Simulation summary

Ca2 Lu1 O8 Y3 (Cm) by r2SCAN meta-GGA -> average distance from Lu to its 6 nearest neighbors 2.255 Å, average distance from Y to its 6 nearest neighbors 2.286 Å
C1 Lu1 S3 Sc3 (Amm2) by r2SCAN meta-GGA -> average distance from Lu to its 6 nearest neighbors 2.610 Å